Simulation summary

Calculations on a Ti interstitial defect in baddeleyite-type hafnium oxide (M_tot = 0 μ_B at q = 0, M_tot = 1 μ_B at q = -1) with HSE06 (remark: the spin is unsure) yield a (-1/0) charge transition level above the VBM of 5.14 eV and a (-1/0) charge transition level below the CBM of 0.58 eV.
With r²SCAN, we obtain for O on the C site next to a F interstitial defect in 4H-silicon carbide (lowest-energy structure taken separately for each charge) (remark: not checked against measurements) a (0/+1) charge transition level above the VBM of 2.33 eV, a pressure coefficient of the energy separation from the VBM up to the (+1/0) level of 8 meV/GPa and a d(EC − ET)/dp, +1/0 level of -5 meV/GPa.